r2SCAN on r2SCAN+rVV10 geometries gives a surface Zn atom (bonded to O and 2 F, and to O of the adsorbate; 0.3 Å below the adsorbate-free surface's top heavy atom) beside intact adsorbed hexafluoroacetylacetone (enol) on fluorinated w-ZnO(10-10), 11.9 F nm⁻² (adsorption density 0.75 nm⁻²) (remark: the surface is metastable, as it has a lower form; at best metastable, as a reacted form is lower; a bond of the surface opens) a Zn Bader charge (ground state) of 1.43 e and a Bader charge on Zn in the core-hole state, including the charge of the hole of 2.03 e.